Calculated properties

formula; case; method; Hirshfeld atomic charge q(Ru) in the product [e]
gas-phase reaction of Ru(cod)(CO)2 with CH3OH to give RuH(CH3O)(cod)(CO)2; cod: 1,5-cyclooctadiene; ωB97X-D3(BJ); 0.33